DFT results

We ran DFT (PBEsol) on cubic Se1 V3 [Pm3̄n] and found that its volume is 13 Å³/atom.

We ran r2SCAN meta-GGA on AgSn5 [Cmmm] and found that its volume is 26 Å³/atom.

When LaLuO3 [Pnma] (+1% biaxial strain in the (001) plane) is calculated with DFT (PBEsol), the lowest optical phonon at the zone centre (negative if imaginary) is 72.88 cm⁻¹, the mean electronic relative permittivity is 4.764 and the long-wavelength refractive index (mean over directions) is 2.183.

We ran r2SCAN meta-GGA on triclinic Os1 P4 Si4 [P1] (+3% strain along [010], no Poisson relaxation) and found that its static dielectric constant is 16.

We ran DFT (PBEsol) on L12 ScIr₃ and found that its electron-phonon coupling constant λ is 0.811 and its electrons' mean free path at 300 K is 4.013 nm.

We ran PET-OMat-S (machine-learned potential) on Ti2Nb2VFe [C2/m] and found that its bulk modulus is 161 GPa.

We ran r2SCAN meta-GGA on orthorhombic Ag1 Pd3 Ta6 [Amm2] (same cell size and shape as Ta₆AgAu₃) (remark: without LO-TO splitting) and found that its highest zone-center phonon is 176 cm-1.

We ran HSE06 hybrid DFT on rhombohedral Ge1 Lu2 Mg1 O6 [R3] (same cell size and shape as MgIn₂GeO₆) and found that its theoretical smallest direct gap is 6.235 eV.

We ran r2SCAN meta-GGA on tetragonal Mo1 Pt1 W2 [P4/mmm] (remark: doubtful) and found that its mean Fermi velocity is 6.195 10⁵ m/s.

When ScMnNi4 [F-43m] is calculated with AM05 (remark: doubtful: it includes the strain energy of another functional's geometry), the formation energy is -0.3 eV/atom.

We ran DFT (PBEsol) on tetragonal Au1 K1 O1 [I4/mmm] and found that its volume is 21 Å³/atom.

We ran PET-OMAD-S (machine-learned potential) on tetragonal ditantalum silicide [I4/mcm] ((001) biaxial strain, ε = -3%) and found that its volume is 15 Å³/atom.

When BiAlTe3 [P21/m] is calculated with PET-OMAD-S (machine-learned potential), the bulk modulus is 32 GPa.

When monoclinic Sn3 Tl7 [C2/m] is calculated with DFT (PBEsol), the volume is 28 Å³/atom.

When trigonal arsenic(III) selenide [P3̄m1] is calculated with DFT-LDA, the lowest optical phonon at the zone centre (negative if imaginary) is 70.93 cm⁻¹.

We ran HSE06 hybrid DFT on cubic Cu4 Hf1 Li1 [F4̄3m] and found that its volume is 14 Å³/atom.

We ran MACE-MPA-0 (machine-learned potential) on rhombohedral Al2 In2 N5 Sc1 [R3m] and found that its bulk modulus is 138 GPa.

When orthorhombic Ag1 Cu4 Pt4 Ti1 [Pmmm] (at 10 GPa) is calculated with r2SCAN meta-GGA, the lattice constant a is 2.775 Å, the lattice constant b is 3.514 Å, the lattice constant c is 13.70 Å, the density is 14.79 g/cm³, the mean distance to the nearest neighbour is 2.615 Å and the shortest distance from Pt to its first shell of neighbours is 2.594 Å.

When tetragonal Al4 Ir6 Ta1 V1 [I4/mmm] is calculated with HSE06 hybrid DFT (remark: without LO-TO splitting), the highest zone-center phonon is 407 cm-1.

When TiGe [Pnma] is calculated with DFT (PBEsol), the volume is 16 Å³/atom.

When hexagonal Ag1 Cu1 Na2 Te2 [P6̄m2] is calculated with DFT (PBEsol) (remark: doubtful: the gap is so narrow that the bands may be inverted), the hole mass (harmonic mean over directions) is 0.089 m_e.

When orthorhombic B1 Ga3 P4 [Amm2] is calculated with HSE06 hybrid DFT, the theoretical smallest direct gap is 1.653 eV.

We ran r2SCAN+rVV10 on rhombohedral Cl6 Na2 Ru1 [R3̄] (same cell size and shape as Na₂RuBr₆) (remark: without LO-TO splitting) and found that its highest zone-center phonon is 317 cm-1.

When NbV3Ni8 [Immm] (-0.5% biaxial strain in the (001) plane) is calculated with DFT (PBEsol), the density of states within about 0.4 eV of the Fermi level is 0.753 states/eV per atom, the energy relative to the unstrained cell is 0.858 meV/atom and the mean in-plane stress, positive in tension is -2.469 GPa.